Task: estimate the DFT (r2SCAN) result for Ir on Ga's site in zinc-blende GaAs (space group F-43m) (charge +2, atom: Ir with 4 As at 2.37 to 2.38 Å, part of the defect).
Answer: Ir Bader charge q (ground state) -0.27 e

Task: estimate the DFT (r2SCAN) result for an Ir atom inserted into amorphous HfAl2O5 (charge +3, mean over cells' lowest sites) (remark: a learned potential made the glass).
Answer: atoms-in-molecules (AIM) charge on Ir 1.31 e and total magnetic moment 0.0 Bohr magnetons

Q: What does DFT (r2SCAN) give for an extra Ir atom in densified amorphous SiO2 (charge 0, mean over cells' lowest sites) (remark: the glass is a bond-switching model)?
A: The atoms-in-molecules (AIM) charge on Ir is -0.10 e and the total magnetic moment is 1 Bohr magnetons.

Task: estimate the DFT (r2SCAN) result for interstitial Ir (Ir_i) diffusion in Pd2Si (space group P-62m).
Answer: Bader charge of Ir in the lowest-energy configuration -1.47 e, magnetic moment of the iridium atom in the minimum-energy configuration 0 Bohr magnetons, ground-state relaxation volume 18.3 Å3, d_min(Ir-Si) in the lowest-energy configuration 2.32 Å and d_min(Ir-Pd) in the lowest-energy configuration 2.75 Å

Q: What does DFT (r2SCAN) give for a single additional Ir atom in MoC (space group P-6m2) (having taken the site of one C, which it pushed off)?
A: The partial charge on iridium from Bader analysis is -0.51 e, the local magnetic moment on Ir is 0 Bohr magnetons, the V_rel is 20.2 Å3, the d_min(Ir-C) is 2.07 Å and the d_min(Ir-Mo) is 2.29 Å.

Task: estimate the r2SCAN on r2SCAN+rVV10 geometries result for a surface Ir atom (bonded to 9 Ir, and to F of the adsorbate; 1.2 Å below the adsorbate-free surface's top heavy atom; one of 2 alike) beside intact adsorbed TaF5 on Ir(111) with one fcc-bound O atom per four top-layer Ir atoms (2×2 periodicity) (coverage 0.98 per nm²) (remark: a bond of the surface opens).
Answer: ground-state QTAIM charge of Ir 0.21 e, net Bader charge of the core-ionized iridium atom, core-hole charge included 0.04 e and range of initial-state Ir 4f7/2 core-level shifts among like atoms (max − min) 0.23 eV

Q: What does DFT (r2SCAN) give for iridium interstitial in hydrogenated silicon nitride glass (SiN:H), 20 at.% hydrogen (charge +1, mean over cells) (remark: the glass is a bond-switching model)?
A: The Bader charge on the iridium (Ir) atom at the migration transition state is 0.16 e, the N↑ − N↓ at the saddle point of migration is 0.0 Bohr magnetons, the dNN(Ir) at the migration transition state is 1.85 Å and the E_strain of the glass (transition state of migration) is 4.13 eV.

Task: estimate the DFT (r2SCAN) result for a single additional Ir atom in CoSi2 (space group Fm-3m) (having taken the site of one Co, which it pushed off).
Answer: partial charge on iridium from Bader analysis -2.65 e, local magnetic moment on Ir 0 Bohr magnetons, V_rel 10.8 Å3 and d_min(Ir-Si) 2.42 Å

Task: estimate the DFT (r2SCAN) result for an Ir atom inserted into amorphous GeS2 (charge +1, mean over cells) (remark: a learned potential made the glass; the guest binds to a flaw of the glass in some cells).
Answer: atoms-in-molecules charge of Ir in the pre-migration state 0.04 e, net spin moment at the start of migration 0.0 Bohr magnetons, dNN(Ir) in the initial state of migration 2.34 Å and strain energy of the glass in the initial state of migration 2.75 eV

Q: What does DFT (r2SCAN) give for Ir diffusion by exchange with a vacancy in RhAl (space group Pm-3m) (starting from Ir on Al's site and a vacancy of Al, whose lowest pair has Ir moved to Rh's site)?
A: The Bader charge of Ir in the lowest-energy configuration is -2.35 e, the magnetic moment of the iridium atom in the minimum-energy configuration is 0 Bohr magnetons, the ground-state relaxation volume is -3.1 Å3, the d_min(Ir-Al) in the lowest-energy configuration is 2.52 Å and the d_min(Ir-Rh) in the lowest-energy configuration is 2.63 Å.

Task: estimate the DFT (r2SCAN) result for an interstitial Ir in OSG (SiCOH) (a quarter of bridging linkages CH2) (charge 0, mean over cells) (remark: the glass is a bond-switching model; a saddle is unconfirmed).
Answer: Bader charge on the iridium (Ir) atom at the migration transition state -0.45 e, N↑ − N↓ at the saddle point of migration 1 Bohr magnetons, dNN(Ir) at the migration transition state 2.07 Å and E_strain of the glass (transition state of migration) 3.36 eV